formula  symmetry  case  theory  remark  result
trigonal TaWSSe3  #164  substitutional Sb on the Se site (Sb_Se) (site 2 of 3), 1 of 18 replaced  PET-OMAD-S (machine-learned potential)  doubtful: it includes the strain energy of another functional's geometry  energy of substitution 1.8 eV
ZrTaAg  P4/nmm  (100) surface, 5.1 Å film  r2SCAN meta-GGA  -  mean density of states in a window of roughly ±0.2 eV centred on E_F 0.981 states/eV per atom
hexagonal V3S4 (trivanadium tetrasulfide)  #176  substitutional W on the vanadium site (W_V), 1 of 12 replaced  PBEsol+DMFT  -  max. long-lived d moment (PM state) 0.418 μB; maximum equal-time d-shell moment 1.868 μB
tetragonal Mg5LaY2  #139  neutral vacant Y site (Va_Y), 40-atom host supercell  HISS  doubtful: the average over energy may be far from the value at the Fermi level itself, and can even change the other way  mean density of states in a window of roughly ±0.4 eV centred on E_F 0.544 states/eV per atom
rhombohedral Rh (metallic rhodium)  #166  (0001) face, 6.5 Å slab  rMS-RPBEl  doubtful: it includes the strain energy of another functional's geometry  surface energy per unit area 2.1 J/m2
trigonal V2W  #164  (10-10) face, 14.7 Å slab  v2-sregTM  -  electron work function 4.0 eV
monoclinic Sc6As2SeS  #6  -  HISS  -  mean density of states in a window of roughly ±0.4 eV centred on E_F 0.416 states/eV per atom
Ti6Pb2O  P-3m1  (10-10) surface, 5.1 Å film  DFT-LDA  -  electron work function 4.2 eV